RbN2 (space group I4/mmm, #139) ((100) in-plane biaxial strain of +1.5%, no out-of-plane cell relaxation) was studied in r²SCAN, where its electronic DOS in a window of about ±0.2 eV centered on the Fermi energy equals 0.691 states/eV per atom, its Fermi velocity averaged over the Fermi surface equals 3.175 10⁵ m/s, its energy difference ΔE with respect to the unstrained lattice equals 1.249 meV atom⁻¹ and its average of the two in-plane principal stresses (tension taken as positive) equals 0.836 GPa.
Within PET-OMAD-S (machine-learned potential), Hf3Sn3N8 (space group R-3m, #166) is found to have an incompressibility of 192 GPa.
Within LDA, Mn3PtZn4 (space group Cmmm, #65) is found to have a total magnetic moment per atom of 1.08 μB/atom.
PbCdSeTe (space group R3m, #160) (uniaxially strained by -1.6% along [0001]) was studied in AM05, where its V/N equals 27.7 Å³ per atom.
WSiC2 (space group P3m1) was studied in PET-OMat-S (machine-learned potential), where its incompressibility equals 225 GPa.
Ni8CO (space group P4/mmm, #123) (uniaxially strained by +2% along [001]) was studied in PBEsol, where its lattice parameter a equals 3.682 angstrom, its cell parameter along the c axis equals 7.530 angstrom, its crystal density equals 8.095 g cm⁻³, its average nearest-neighbor distance equals 1.984 angstrom, its shortest center-to-vertex distance in the C coordination polyhedron equals 1.809 angstrom and its maximum first-shell C–neighbour separation r_max equals 1.841 angstrom.
Within PBE, ZrWAlC (space group P-3m1, #164) (P3m1 ordering, 17% unlike pairs) is found to have an electronic DOS in a window of about ±0.4 eV centered on the Fermi energy of 0.389 states/eV per atom.
Within LDA, B2 CoFe (space group Pm-3m, #221) is found to have an electronic DOS in a window of about ±0.2 eV centered on the Fermi energy of 0.850 states/eV per atom, a Fermi velocity averaged over the Fermi surface of 3.379 10⁵ m/s, a DOS spin polarization near EF of -61.01 %, a G_Hill of 98.94 GPa, a Young's modulus (Voigt–Reuss–Hill average) of 260.2 GPa and a stiffness matrix element C11 of 305.0 GPa.
ScPb2PS6 (space group Fm-3m) was studied in PBEsol, where its electronic DOS in a window of about ±0.2 eV centered on the Fermi energy equals 0.461 states/eV per atom.
InGa5S6 (space group Cm, #8) was studied in r2SCAN+D3(BJ), where its harmonic mean of the directional hole effective masses equals 0.458 m_e.
B2 MnZn was studied in r²SCAN, where its total magnetic moment per atom equals 0.00 μB/atom.
Within PBE+D3(BJ), AuGaSTe (space group R3m, #160) (pressurized to 1.5 GPa) is found to have an electronic DOS in a window of about ±0.2 eV centered on the Fermi energy of 0.114 states/eV per atom.
Within PBEsol, Zn4SeS3 (space group P-43m, #215) is found to have a V/N of 20.0 Å³ per atom.
InGaAl2O6 (space group Cm, #8) (+2.25% [001]/[010] shear strain) was studied in MACE-MPA-0 (machine-learned potential), where its energy difference ΔE with respect to the unstrained lattice equals 0.360 meV atom⁻¹ and its tangential stress equals 0.453 GPa.
CaPbS2 (space group P4/mmm) was studied in revPBE, where its V/N equals 26.1 Å³ per atom.
Within PET-OMat-S (machine-learned potential), AgCu4Al5 (space group C2/m, #12) (remark: without LO-TO splitting) is found to have a highest phonon wavenumber at q = 0 (without LO–TO splitting) of 369 cm-1.
Within PBEsol, Ga3Al5N8 (space group P3m1) (P3m1 order with 25% unlike pairs) is found to have a V/N of 10.8 Å³ per atom.
Within LDA, VNbO4 (space group Cmmm, #65) (remark: doubtful: it includes the strain energy of another functional's geometry) is found to have an enthalpy of formation of -2.76 eV/atom.
In the lab, AlF3 (R-3c) shows a refractive index of 1.38 (at 589 nm). Within PBEsol, alpha-AlF3 (space group R-3c) is found to have a lowest zone-centre optic mode frequency (negative when imaginary) of 86.66 cm-1, an average ε∞ of 1.974, a directionally averaged long-wavelength refractive index of 1.405 and a birefringence (ne − no) of 0.004.
In4B4As3Sb5 (space group Pmm2) (+1.5% uniaxial strain along [100], other dimensions held) was studied in r²SCAN, where its electronic DOS in a window of about ±0.4 eV centered on the Fermi energy equals 0.145 states/eV per atom, its energy difference ΔE with respect to the unstrained lattice equals 1.546 meV atom⁻¹ and its uniaxial tensile stress (negative in compression) equals 1.457 GPa.
Within MS2, a 2D slab of Mo4Se7S (+1% in-plane biaxial strain) (remark: doubtful) is found to have an ionisation energy of 5.49 eV.
Within PBEsol, a 2D slab of MoS2 (+1.5% in-plane biaxial strain) is found to have an ionisation energy of 5.93 eV.
Within PET-OMat-S (machine-learned potential), Ir2TlPb2 (space group P-3m1, #164) (uniaxially strained by +1.2% along [0001]) is found to have a V/N of 22.6 Å³ per atom.
Within GFN1-xTB (tight binding), SiGe (space group R-3m, #166) (uniaxially strained by +1% along [0001]) is found to have a V/N of 23.3 Å³ per atom.